Calculated properties

With HSE06 + transition-state theory with a kT/h prefactor, we obtain for a Si dangling bond (backed by two Si and one Ge, a model of the Pb1 centre) near the interface of Si0.75Ge0.25(001)/SiO2 interface with Si0.75Ge0.25 pseudomorphically strained to Si (1.0 Å into the Si0.75Ge0.25 from interface 1, total charge 0, reaction: Si-F + H2O → Si-OH + HF) (remark: one path at one site in one model; a higher saddle may be missing; not checked against measurements) a log10 of the zero-point-corrected forward rate per second (at 125 °C) of -4.7, a log10 of the zero-point-corrected forward rate per second (at 400 °C) of 2.8, a log10 of the zero-point-corrected reverse rate per second (at 125 °C) of -0.5 and a log10 of the zero-point-corrected reverse rate per second (at 400 °C) of 5.2.
Calculations on the •Ga≡As3 defect near the HfO2/GaAs(110) interface (1.0 Å into the GaAs from interface 1, the upper (110) face of GaAs against HfO2, total charge 0, reaction: Ga-H → bare Ga + H in a nearby bond) with r2SCAN + transition-state theory with a kT/h prefactor (remark: one path at one site in one model; the bonds that change differ from those named; not checked against measurements) yield a log10 of the zero-point-corrected forward rate per second (at 125 °C) of -8.1, a log10 of the zero-point-corrected forward rate per second (at 400 °C) of 0.7, a log10 of the zero-point-corrected reverse rate per second (at 125 °C) of 6.9 and a log10 of the zero-point-corrected reverse rate per second (at 400 °C) of 9.6.